Computed values

With RPBE, we obtain for the (111) surface of HfZnAl2 (P4/mmm) an energy of oxygen adsorption with the revised Perdew–Burke–Ernzerhof (RPBE) functional of -1.88 eV, an E_ads of CO (RPBE) of -1.39 eV and a difference in adsorption energy (O minus CO) calculated with the RPBE functional of -0.50 eV. Calculations on Sr2Sc2Sn2O (I4/mmm, #139) with r2SCAN+rVV10 yield a volume per atom of 24.9 Å³ per atom. With hybrid DFT (HSE06), we obtain for SrGeSe2 (P2_1/c, #14) a calculated E_gap of 2.01 eV. With DFT (r2SCAN), we obtain for AcIr2 (Fd-3m, #227) a magnetic moment per atom of 0.00 Bohr magnetons per atom. With r2SCAN, with a core hole, we obtain for MgTeO4 (P2_1/c, #14) (element: O) a site-averaged oxygen 1s XPS binding energy calculated with a core hole of 528.96 eV and a range of O 1s core-level binding energies across sites of 0.89 eV. Calculations on Tl2SnSb (P4mm, #99) with DFT (r2SCAN) yield a volume per atom of 30.4 Å³ per atom. With hybrid DFT (HSE06), we obtain for Cu2HgGeSe2S2 (C2, #5) a calculated smallest direct gap of 0.82 eV, a ρ_calc of 5.94 g/cm^3 and an energy above the convex hull of competing phases of 10 meV/atom. Calculations on tetradymite-type Sb2Te2Se (R-3m) with r2SCAN+rVV10 yield a ρ_calc of 6.18 g/cm^3 and a cohesive energy per atom of 2.86 eV/atom. With r2SCAN+rVV10, from the optical spectrum, we obtain for Hf2GaSb3 (P-4m2, #115) (wavelength: 633, thickness: 10) a plasma frequency of the Drude term of 4.16 eV. Calculations on NdCoSi2 (Cmcm) with DFT (r2SCAN) (remark: −2.30 eV and −2.39 eV on other faces) yield a sulfur adsorption energy calculated with the r²SCAN functional of -2.14 eV. With DFT (r2SCAN), we obtain for a (1-11) slab of Ba17Cr12SnS36 (P1, #1) (remark: may be polar) a surface formation energy of 0.63 J m⁻². Calculations on Sr3Pt3Zn2 (Cmcm, #63) with DFT (r2SCAN) yield a formation enthalpy of -0.79 eV/atom. Calculations on a (31-1) slab of Ni3Cu4Zn (C2/m, #12) with DFT (r2SCAN) (remark: on (31−1), with the saddle 0.46 eV below the gas) yield a r²SCAN barrier height E_b for dissociative chemisorption of gaseous H2 of 0 eV. Calculations on the (111) surface of Fe2CoSi (P4/nmm) with DFT (r2SCAN) yield a surface formation energy of 2.51 J m⁻². With DFT (r2SCAN), we obtain for SrInAlTe4 (P4/nbm, #125) a formation enthalpy of -0.97 eV/atom. Calculations on Bi24RuAs7S48 (P1, #1) with r2SCAN+rVV10 (remark: the magnetic order is undecided) yield a largest atom-resolved magnetic moment of 0.53 μB, a μ_0M_s of 0.01 T and an energetic preference for ferromagnetism over the lowest-lying alternative ordering of 0.0 meV per magnetic atom.